{"formula": "CdZnGe2O4", "sg": "Cm", "xc": "rev-vdW-DF2", "formation energy [eV per atom]": -1.26}
{"formula": "Ba3ZrTi2O9", "sg": "Pmm2, No. 25", "case": "(001) biaxial strain, ε = +3.6%", "xc": "SevenNet-0 (machine-learned potential)", "volume [Å³ per atom]": 14.8}
{"formula": "MgCNi3", "sg": "Pm-3m", "xc": "DFT (PBE)", "volume [Å³ per atom]": 11.1}
{"formula": "VSnS2Se2", "sg": "P3m1", "case": "+1.6% biaxial strain in the (0001) plane, other dimensions held", "xc": "r²SCAN+rVV10", "density of states within about 0.2 eV of the Fermi level [states/eV per atom]": 0.373, "spin polarisation near the Fermi level [%]": 78.75, "largest spin moment on one atom [μB]": 1.436}
{"formula": "Mg4SnSiO8", "sg": "P3m1, No. 156", "xc": "DFT (LDA)", "volume [Å³ per atom]": 11.0}
{"formula": "Ba2NbSnO6", "sg": "P4/mmm, No. 123", "case": "(001) biaxial strain, ε = +1.5%", "xc": "revPBE", "calculated band gap [eV]": 0.00}
{"formula": "ZrSn2PtTe8", "sg": "C2/m", "xc": "PET-OMAD-S (machine-learned potential)", "bulk modulus [GPa]": 28}
{"formula": "CdCoTe2", "sg": "P-4m2, No. 115", "xc": "MACE-MPA-0 (machine-learned potential)", "shear modulus (Hill average) [GPa]": 12.98, "Young's modulus (Hill average) [GPa]": 34.72, "highest zone-centre vibration of the computed cell [cm⁻¹]": 200.2, "Poisson's ratio (Hill average)": 0.338, "longitudinal speed of sound in a polycrystal [km/s]": 3.015, "transverse speed of sound in a polycrystal [km/s]": 1.493}